DFT results

| Crystal | Space group | Theory | Computed band gap [eV] |
|---|---|---|---|
| orthorhombic P2O | #62 | rVV10 | 0.0 |